DFT results

compound, symmetry, system, theory, remark, formation enthalpy [eV]
monoclinic TiPtPd2Si4, No. 6, "Pd_Ti^{×}, pure-element reservoirs, 32-atom supercell", PET-MAD-S 1.6 (machine-learned potential), -, 0.81
trigonal Mo2Se3Te, No. 156, "Te_Se^{×} (site 3 of 3), pure-element reservoirs, 24-atom supercell", MACE-MPA-0+D3(BJ) (machine-learned potential), -, 0.69
LiSb, P4/mmm, "neutral Sb-on-Li antisite, 32-atom cell, Li-rich", DFT-LDA, doubtful, 2.88
trigonal CaMg2Bi2, No. 164, "H_i^{×}, pure-element reservoirs, 30-atom supercell", GGA-PBEsol, -, 1.07